Calculations on the elementary step cyclo[CH(O)CHCHCHCH]* + O* -> cyclo[CCH(O)CHCHCH]* + OH* on the Ru(101̄5) surface with r2SCAN+rVV10//rev-vdW-DF2 (remark: the same calculation in rev-vdW-DF2 missed its lab check) yield an activation barrier with respect to the separately adsorbed reactants of 1.57 eV.

With r2SCAN+rVV10//rev-vdW-DF2, we obtain for the MoOCl₃* + Si* → MoOCl₂* + SiCl* step on the (110) surface of Mo (remark: the same calculation in rev-vdW-DF2 missed its lab check) an activation barrier with respect to the separately adsorbed reactants of 1.36 eV.